Computed values

Calculations on the Pt-Sn compound Pt$_3$Sn (P6$_3$/mmc) (same cell size and shape as Ni$_3$Sn) with revTPSS (remark: doubtful) yield a mean density of states in a window of roughly ±0.2 eV centred on E$_F$ of 0.394 states/eV per atom.
With HISS, we obtain for Ti$_2$NiSi (titanium nickel silicide) (P4/mmm) (same cell size and shape as V$_2$NiSi) a mean density of states in a window of roughly ±0.2 eV centred on E$_F$ of 0.285 states/eV per atom, a spin polarisation in the vicinity of the Fermi level of 28.73 % and a largest atomic spin magnetic moment of 0.847 μ_B.
Calculations on the Mg-Ag-Zn-Hg compound Mg$_2$AgZn$_2$Hg (C2/m) (+2.25% biaxial strain parallel to (001)) with hybrid DFT (HSE06) yield a mean density of states in a window of roughly ±0.2 eV centred on E$_F$ of 0.240 states/eV per atom and a ⟨σ$_∥$⟩ (tension positive) of 2.975 GPa.
Calculations on the Mg-La-Cu compound Mg$_2$LaCu$_2$ (I4/mmm) with hybrid DFT (HSE06) yield a mean density of states in a window of roughly ±0.2 eV centred on E$_F$ of 0.591 states/eV per atom.
Calculations on HfSn3Zr4N2 (Fmmm) with r²SCAN+SOC yield a mean density of states in a window of roughly ±0.2 eV centred on E$_F$ of 0.668 states/eV per atom.
With DFT (r2SCAN), we obtain for In$_2$TeSeH$_2$ (P$\bar{6}$m2) a mean density of states in a window of roughly ±0.2 eV centred on E$_F$ of 0.340 states/eV per atom.
With DFT (r2SCAN), we obtain for Hf$_2$GaSb$_3$ (hafnium gallium antimonide) (P$\bar{4}$m2) a mean density of states in a window of roughly ±0.2 eV centred on E$_F$ of 0.344 states/eV per atom, a ħω_p (directional average) of 4.089 eV, an ab-plane unscreened plasma frequency of 4.781 eV, a direction-averaged ρλ of 21.29 10⁻¹⁶ Ω m² and a ρ$_{0λ}$ within the basal plane of 15.65 10⁻¹⁶ Ω m².
With hybrid DFT (HSE06), we obtain for cobalt distannide (CoSn$_2$) (Fm$\bar{3}$m) (+1% biaxial strain parallel to (001)) a mean density of states in a window of roughly ±0.2 eV centred on E$_F$ of 0.420 states/eV per atom, a Fermi-surface average of v$_F$ of 7.808 10⁵ m/s, an energy difference ΔE with respect to the unstrained lattice of 2.244 meV per atom and a ⟨σ$_∥$⟩ (tension positive) of 1.903 GPa.
Calculations on the Ba-Pt-Zn-In compound BaPtZnIn (R3m) (uniaxially strained by +0.75% along [0001]) with DFT (LDA) yield a mean density of states in a window of roughly ±0.2 eV centred on E$_F$ of 0.494 states/eV per atom, a Fermi-surface average of v$_F$ of 4.815 10⁵ m/s, an energy difference ΔE with respect to the unstrained lattice of 0.124 meV per atom and a uniaxial stress σ (positive in tension) of 0.393 GPa.
With hybrid DFT (HSE06), we obtain for the Ca-Rh-Cu-Ga compound Ca$_2$RhCuGa (Imm2) (at 2 GPa) a mean density of states in a window of roughly ±0.2 eV centred on E$_F$ of 0.369 states/eV per atom.
Calculations on MoAl2 (Cmmm) with hybrid DFT (HSE06) yield a mean density of states in a window of roughly ±0.2 eV centred on E$_F$ of 0.431 states/eV per atom, a Hill shear modulus of 92.44 GPa, a modulus of elasticity (Hill average) of 231.2 GPa, a ν$_H$ of 0.250, a longitudinal wave velocity of the polycrystalline aggregate of 7.076 km s⁻¹ and a polycrystalline shear wave velocity of 4.083 km s⁻¹.
Calculations on Nb3CrRu4 (Im-3m) with DFT (r2SCAN) yield a mean density of states in a window of roughly ±0.2 eV centred on E$_F$ of 0.731 states/eV per atom, a spin polarisation in the vicinity of the Fermi level of 45.75 % and a largest atomic spin magnetic moment of 3.342 μ_B.